Calculations on a tetragonal AgIn5Se8(001)/cubic Ge(110) stack, fit 2 with r2SCAN+rVV10 with HSE06 band edges yield a valence band offset E_v(AgIn5Se8) − E_v(Ge) of -0.338 eV and a conduction band offset E_c(AgIn5Se8) − E_c(Ge) of 0.172 eV.
Calculations on an orthorhombic RuSb2(101)/cubic BaSnO3(100) stack with r2SCAN+rVV10 with HSE06 band edges yield a valence band offset E_v(RuSb2) − E_v(BaSnO3) of 2.81 eV and a conduction band offset E_c(RuSb2) − E_c(BaSnO3) of 0.747 eV.
With r2SCAN+rVV10 with HSE06 band edges, we obtain for a monoclinic ZnV2O6(001)/cubic Si(111) stack, fit 3 a valence band offset E_v(ZnV2O6) − E_v(Si) of -2.25 eV and a conduction band offset E_c(ZnV2O6) − E_c(Si) of 0.222 eV.
With r2SCAN+rVV10 with HSE06 band edges, we obtain for a rhombohedral KLaO2(10-11)/orthorhombic CaCl2(100) stack a valence band offset E_v(KLaO2) − E_v(CaCl2) of 1.22 eV and a conduction band offset E_c(KLaO2) − E_c(CaCl2) of -0.700 eV.
Calculations on a cubic Si(110)/orthorhombic GeSe(001) stack with r2SCAN+rVV10 with HSE06 band edges yield a valence band offset E_v(Si) − E_v(GeSe) of 0.0652 eV and a conduction band offset E_c(Si) − E_c(GeSe) of -0.151 eV.
Calculations on a cubic GaSb(110)/cubic BeSe(110) stack with r2SCAN+rVV10 with HSE06 band edges yield a valence band offset E_v(GaSb) − E_v(BeSe) of 1.95 eV and a conduction band offset E_c(GaSb) − E_c(BeSe) of -0.771 eV.
Calculations on a trigonal SrZn2P2(0001)/tetragonal ZrO2(101) stack with r2SCAN+rVV10 with HSE06 band edges yield a valence band offset E_v(SrZn2P2) − E_v(ZrO2) of 3.57 eV and a conduction band offset E_c(SrZn2P2) − E_c(ZrO2) of -0.680 eV.
With r2SCAN+rVV10 with HSE06 band edges, we obtain for a rhombohedral CaPdF6(01-12)/cubic GaP(110) stack a valence band offset E_v(CaPdF6) − E_v(GaP) of -3.75 eV and a conduction band offset E_c(CaPdF6) − E_c(GaP) of -1.53 eV.
With r2SCAN+rVV10 with HSE06 band edges, we obtain for P63/mmc MoTe2(0001) on P63/mmc WS2(0001), fit 2 a valence band offset E_v(MoTe2) − E_v(WS2) of 0.212 eV and a conduction band offset E_c(MoTe2) − E_c(WS2) of -0.0834 eV.
Calculations on a tetragonal CsAuCl3(001)/tetragonal ZnGa2S4(100) stack with r2SCAN+rVV10 with HSE06 band edges yield a valence band offset E_v(CsAuCl3) − E_v(ZnGa2S4) of 2.42 eV and a conduction band offset E_c(CsAuCl3) − E_c(ZnGa2S4) of -0.312 eV.
With r2SCAN+rVV10 with HSE06 band edges, we obtain for a trigonal Er2O2Se(0001)/rhombohedral RbTbSe2(11-20) stack, fit 4 (remark: 4f levels left out) a valence band offset E_v(Er2O2Se) − E_v(RbTbSe2) of 0.125 eV and a conduction band offset E_c(Er2O2Se) − E_c(RbTbSe2) of 0.560 eV.
With r2SCAN+rVV10 with HSE06 band edges, we obtain for a cubic CdTe(111)B/rhombohedral Al2O3(0001) stack, fit 2 a valence band offset E_v(CdTe) − E_v(Al2O3) of 1.25 eV and a conduction band offset E_c(CdTe) − E_c(Al2O3) of -5.66 eV.